tetragonal RhNa₃H₄ [I4/mmm, tetragonal] by r2SCAN meta-GGA → cell volume per atom 11.9 A^3/atom
monoclinic FeSiO₄H₂ [Pm, monoclinic] by r2SCAN+U → B_0 155 GPa
trigonal ordered Hf₀.₅Zr₀.₅SeS [P3m1, trigonal] by GW (G₀W₀@r2SCAN) → calculated bandgap energy 1.64 eV
trigonal ordered Mg₀.₈Hg₀.₂S [P-3m1, trigonal] by PET-MAD, harmonic (on a structure that the potential relaxed and DFT didn't) → MLIP-predicted lowest ω_opt(Γ) (< 0 if imaginary) -54 cm-1, highest Γ-point phonon frequency without LO-TO splitting (machine-learning potential) 430 cm-1, lowest cell-doubling zone-boundary phonon frequency (MLIP, imaginary modes shown as negative) -54 cm-1, MLIP minimum phonon frequency ω_min (negative if imaginary, otherwise 0) -54 cm-1, highest phonon wavenumber calculated with a machine-learning force field 430 cm-1
tetragonal CrAgLiO₄ [I-4, tetragonal] by DFT (PBE) → cell volume per atom 14.9 A^3/atom
NbW2B6 [P6/mmm] by r2SCAN meta-GGA → magnetic moment 0.00 μB/atom
LiCd2AlS4 [P-3m1] by HSEsol → calculated bandgap energy 2.45 eV
CsWTc2As3 [P21/m] by PBEsol, harmonic → lowest Γ-point optical phonon frequency (PBEsol, negative if imaginary) 36 cm-1, PBEsol maximum zone-center phonon frequency without the nonanalytic term 307 cm-1, PBEsol-calculated frequency of the lowest-lying cell-doubling phonon (negative for an unstable mode) 13 cm-1, largest imaginary phonon frequency from PBEsol (shown as negative, 0 if none) 0 cm-1, highest phonon frequency calculated with PBEsol 310 cm-1, centroid of the PBEsol phonon density of states 160 cm-1
rhombohedral RhCd₆Cl₃ [R-3c, rhombohedral] by r2SCAN+rVV10 → E_f -0.34 eV atom⁻¹
cubic CdAc₂Te₄ [Fd-3m, cubic] by r2SCAN meta-GGA → clamped-ion permittivity ε_∞ computed with the r2SCAN functional 7.05
cubic EuLi₂Ge [Fm-3m, cubic] by r2SCAN meta-GGA → magnetic moment 1.75 μB/atom
orthorhombic RuLa₃C₄ [Immm, orthorhombic] by DFT (PBE) → ρ 7.20 g/cc, energy above the convex hull of competing phases 120 meV/atom, cohesive energy 6.46 eV atom⁻¹, DOS at E_F 0.45 per eV per atom
Ca2Au2Ge [C2/c] by r2SCAN meta-GGA → ρ 8.12 g/cc, energy above the convex hull of competing phases 74 meV/atom, cohesive energy 3.72 eV atom⁻¹, DOS at E_F 0.27 per eV per atom
cubic SbOF [P2₁3, cubic] by DFT (PBE) → E_f -1.66 eV atom⁻¹
triclinic P₂BrCl₅O [P-1, triclinic] by r2SCAN+D4 → calculated lowest direct bandgap 3.81 eV
rhombohedral Zr₆MgI₁₂ [R-3, rhombohedral] by r2SCAN+D3 → ρ 5.55 g/cc